Computed values

ZnAg [P-3m1]; r2SCAN; density of electronic states g(E) within roughly 0.2 eV on either side of the Fermi level: 0.264 states/eV per atom; mean magnitude of the group velocity on the Fermi surface: 10.38 10⁵ m/s; Drude ħω_p (rms average over x, y and z): 8.236 eV; ħω_p,ab: 7.953 eV; Drude plasma energy ħω_p along the c axis: 8.775 eV; ρ_0λ averaged over transport directions: 9.528 10⁻¹⁶ Ω m²
Be2Au [Fd-3m], cell parameters taken from Be2Cu; SCAN; density of electronic states g(E) within roughly 0.2 eV on either side of the Fermi level: 0.102 states/eV per atom
AuBiOSe [Cmme], on the lattice of AuBiOS; SCAN; density of electronic states g(E) within roughly 0.2 eV on either side of the Fermi level: 0.039 states/eV per atom
ZrTiZn2Si4 [P4mm]; HSE03; density of electronic states g(E) within roughly 0.2 eV on either side of the Fermi level: 0.305 states/eV per atom
LaPtP [P-6m2]; mBEEF; density of electronic states g(E) within roughly 0.2 eV on either side of the Fermi level: 0.402 states/eV per atom; mean magnitude of the group velocity on the Fermi surface: 3.042 10⁵ m/s
TiCo2P2 [P-3m1]; vdW-DF3-opt2; density of electronic states g(E) within roughly 0.2 eV on either side of the Fermi level: 0.734 states/eV per atom
HfIr2Ga [I4/mmm]; PBEsol; density of electronic states g(E) within roughly 0.2 eV on either side of the Fermi level: 0.226 states/eV per atom; mean magnitude of the group velocity on the Fermi surface: 8.745 10⁵ m/s; VRH shear modulus G: 94.05 GPa; isotropic Young's modulus in the Voigt–Reuss–Hill (VRH) scheme: 249.4 GPa; stiffness matrix element C11: 311.3 GPa; stiffness matrix element C12: 208.8 GPa
CdScS2 [R-3m]; LDA; density of electronic states g(E) within roughly 0.2 eV on either side of the Fermi level: 0.610 states/eV per atom; mean magnitude of the group velocity on the Fermi surface: 3.428 10⁵ m/s; VRH shear modulus G: 31.63 GPa; isotropic Young's modulus in the Voigt–Reuss–Hill (VRH) scheme: 81.56 GPa; stiffness matrix element C11: 125.1 GPa; stiffness matrix element C12: 39.56 GPa
Ca3GaN [Pm-3m]; AM05; density of electronic states g(E) within roughly 0.2 eV on either side of the Fermi level: 0.724 states/eV per atom
Hg2GeSnBi4 [I-4]; LDA; density of electronic states g(E) within roughly 0.2 eV on either side of the Fermi level: 0.211 states/eV per atom
DyMn2GeSi [I4mm]; HSE06; density of electronic states g(E) within roughly 0.2 eV on either side of the Fermi level: 0.232 states/eV per atom; electron spin polarization in an energy window around E_F: -29.87 %; maximum local spin moment: 5.001 Bohr magnetons
Mn2FeIn [P4/mmm]; r2SCAN (remark: doubtful: it relaxed to a cell whose proportions differ from the given one's by over 8%); density of electronic states g(E) within roughly 0.2 eV on either side of the Fermi level: 0.633 states/eV per atom; mean magnitude of the group velocity on the Fermi surface: 4.374 10⁵ m/s; electron spin polarization in an energy window around E_F: -39.96 %; VRH shear modulus G: 52.83 GPa; isotropic Young's modulus in the Voigt–Reuss–Hill (VRH) scheme: 129.6 GPa; stiffness matrix element C11: 119.2 GPa
Nb3CN2 [Cm]; HSE06; density of electronic states g(E) within roughly 0.2 eV on either side of the Fermi level: 0.364 states/eV per atom
Y3PtZn2 [P4/mmm]; PBEsol; density of electronic states g(E) within roughly 0.2 eV on either side of the Fermi level: 0.669 states/eV per atom; VRH shear modulus G: 39.98 GPa; isotropic Young's modulus in the Voigt–Reuss–Hill (VRH) scheme: 103.0 GPa; stiffness matrix element C11: 130.1 GPa; stiffness matrix element C12: 60.92 GPa; stiffness matrix element C13: 60.07 GPa
rocksalt HfN [Fm-3m], -2.4% strain applied along the [111] axis; LDA (VWN); density of electronic states g(E) within roughly 0.2 eV on either side of the Fermi level: 0.296 states/eV per atom; mean magnitude of the group velocity on the Fermi surface: 10.91 10⁵ m/s
YPd7 [Fm-3m]; r²SCAN+D3(BJ)-ATM+SOC; density of electronic states g(E) within roughly 0.2 eV on either side of the Fermi level: 0.952 states/eV per atom